Computed values

r2SCAN meta-GGA gives L21 Ni2MnGa (111) (Mn-terminated, with Ni beneath) an electron work function of 3.75 eV.
r2SCAN meta-GGA predicts that the (100) surface of Tb2RuB6 (space group Pbam) (ending in Tb (out of TbB) over B and TbB) has an electron work function of 3.06 eV.
r2SCAN meta-GGA predicts that the (110) surface of L12 YPt3 (space group Pm-3m) (ending in 2 Pt over YPt) has an electron work function of 4.82 eV.
r2SCAN meta-GGA gives LaPt3Ga4 (102) (space group P4/mmm) (Ga-terminated, with PtGa beneath) an electron work function of 4.05 eV.
r2SCAN meta-GGA gives Co3Al2Si (100) (space group P4/mmm) (terminated by a half layer of Al2Si, with 3 Co beneath) an electron work function of 4.13 eV.
r2SCAN meta-GGA gives V3As2 (110) (space group P4/m) (terminated by 2 V, with 2 As beneath) an electron work function of 3.47 eV.
r2SCAN meta-GGA gives Sc2RhB6 (010) (space group Pbam) (B-terminated, with B and Sc beneath) an electron work function of 4.09 eV.
r2SCAN meta-GGA gives the (100) surface of Sc2ZrZnN (space group P4/mmm) (ending in ScZrN over ScZn) an electron work function of 3.35 eV.
r2SCAN meta-GGA predicts that YCoAl2 (010) (space group Cmcm) (Y-terminated, with 2 Al beneath) has an electron work function of 2.64 eV.
r2SCAN meta-GGA gives the (001) surface of Mn4As3 (space group C2/m) (ending in half a plane of Mn over MnAs) an electron work function of 4.00 eV.
r2SCAN meta-GGA predicts that perovskite-type LuRh3B (110) (LuRhB-terminated, with 2 Rh beneath) has an electron work function of 3.62 eV.
r2SCAN meta-GGA predicts that BaLa2FeS5 (101) (space group I4/mcm) (terminated by a half layer of S, with La beneath) has an electron work function of 4.46 eV.
r2SCAN meta-GGA predicts that In3SeS3 (211) (space group I-43m) (terminated by 2 S, with In3SeS3 beneath) has an electron work function of 4.75 eV.
r2SCAN meta-GGA gives Nb3Cr3N (100) (space group Fd-3m) (terminated by 2 Cr, with Nb beneath) an electron work function of 4.18 eV.
r2SCAN meta-GGA predicts that SrPdGe2Si (001) (space group I4mm) (Pd-terminated, with 2 Ge beneath) has an electron work function of 4.51 eV.
r2SCAN meta-GGA predicts that Er5Ge3C (10-10) (space group P6_3/mcm) (Er-terminated, with ErGeC beneath) has an electron work function of 2.65 eV.
r2SCAN meta-GGA gives the (001) surface of kesterite Cu2ZnSnSe4 (space group I-4) (ending in half a plane of Se over CuZn) an electron work function of 4.40 eV.
r2SCAN meta-GGA predicts that the (10-10) surface of SrIrTeO6 (space group P312) (ending in SrO2 over Ir) has an electron work function of 3.67 eV.
r2SCAN meta-GGA predicts that Ba3Mn2WO9 (10-11) (space group P-3m1) (BaO-terminated, with MnO2 beneath) has an electron work function of 3.00 eV.
r2SCAN meta-GGA gives the (10-10) surface of Hf5Al3N (space group P63/mcm) (ending in Al over Hf) an electron work function of 4.64 eV.
r2SCAN meta-GGA gives Hf4Al11Si (010) (space group Pmmm) (Hf2Al5Si-terminated, with Hf2Al6 beneath) an electron work function of 4.14 eV.
r2SCAN+rVV10 predicts that BaLa5Te8 (101) (space group I-4) (Te-terminated, with La and 2 Te beneath) has an electron work function of 3.70 eV.
r2SCAN meta-GGA predicts that B19 MoIr (100) (space group Pmma) (MoIr-terminated, with MoIr beneath) has an electron work function of 4.81 eV.
r2SCAN+rVV10 predicts that SrHfSb2 (0001) (space group R-3m) (terminated by a half layer of Sr, with Sb beneath) has an electron work function of 2.02 eV.
r2SCAN meta-GGA gives MnCoAl12 (100) (space group Amm2) (terminated by a half layer of Al, with CoAl2 beneath) an electron work function of 4.40 eV.
r2SCAN meta-GGA predicts that the (0001) surface of EuC6 (space group P63/mmc) (ending in 6 C over Eu) has an electron work function of 3.58 eV.
r2SCAN meta-GGA predicts that YNiAl2 (001) (space group Cmcm) (Al-terminated, with YNi beneath) has an electron work function of 4.05 eV.
r2SCAN meta-GGA predicts that BaCa2Mg9 (0001) (space group R-3m) (Ca-terminated, with Mg beneath) has an electron work function of 3.15 eV.
r2SCAN meta-GGA predicts that LaScNi2Ga2 (10-10) (space group P-3m1) (NiGa-terminated, with NiGa beneath) has an electron work function of 4.27 eV.
r2SCAN meta-GGA predicts that Heusler Ni2MnAl (111) (terminated by a half layer of Ni, with Al beneath) has an electron work function of 4.26 eV.
r2SCAN meta-GGA predicts that NdFe4Al8 (101) (space group I4/mmm) (Al-terminated, with Fe2Al2 beneath) has an electron work function of 4.29 eV.
r2SCAN meta-GGA gives chromium titanium aluminium carbide (0001) (space group P6_3/mmc) (Al-terminated, with Cr beneath) an electron work function of 4.45 eV.